Within r2SCAN meta-GGA, A-type lutetium(III) oxide [#164] is found to have a hole effective mass in the ab plane of 1.9 mₑ and a m$_h$* (∥ c) of 0.76 mₑ. Within r²SCAN+rVV10, CuC10N2H6I4Cl2 [P-1] is found to have a m$_h$ at 15° to the (100) plane normal of 3.8 mₑ, an effective mass of holes in a direction inclined at 7° to [111] of 14 mₑ and an effective mass of holes in a direction inclined at 11° to [01$\bar{1}$] of 31 mₑ. NaGdCr$_2$O$_8$ [#119] was studied in r2SCAN meta-GGA, where its hole effective mass in the ab plane equals 4.3 mₑ and its m$_h$* (∥ c) equals 10 mₑ. Within r²SCAN+rVV10, Ba$_2$CuTeS$_5$ [#36] is found to have an a-axis hole mass m$_h$,a of 0.36 mₑ, a m$_h$* (∥ c) of 1.5 mₑ and a hole mass along the b-axis of 32 mₑ. Fr$_2$AmTe$_3$O$_{12}$ [#166] was studied in r2SCAN meta-GGA, where its hole effective mass in the ab plane equals 17 mₑ and its m$_h$* (∥ c) equals 9.5 mₑ. Cs2PbCeSe4 [P2/m] was studied in r²SCAN+rVV10, where its hole effective mass at 6° from the a axis equals 0.46 mₑ, its hole mass along the b-axis equals 1.3 mₑ and its hole effective mass at 6° from the normal to the ab plane equals 2.7 mₑ. C$_6$H$_8$N$_2$O$_2$S$_2$ [#14] was studied in r²SCAN+rVV10, where its hole mass along the b-axis equals 1.0 mₑ and its a-axis hole mass m$_h$,a equals 6.3 mₑ. Rh2(SO4)3 [R-3] was studied in r2SCAN meta-GGA, where its hole effective mass in the ab plane equals 14 mₑ and its m$_h$* (∥ c) equals 22 mₑ.